Task: estimate the r²SCAN+rVV10 result for a Hf atom (bonded to 4 Br, and to 2 O of the surface) of intact adsorbed HfBr4 on hydroxylated monoclinic ZrO2(-111), with 4.5 bridging OH per nm² (coverage 0.75 per nm²) (remark: a bond of the surface opens).
Answer: min. Hf-Br bond distance 2.54 Å, largest bonded Hf–Br distance 2.69 Å, length of the shortest bond from hafnium to surface oxygen 2.08 Å, longest adsorbate–surface Hf–O bond 2.09 Å and z coordinate relative to the highest non-hydrogen atom of the slab without adsorbate 1.4 Å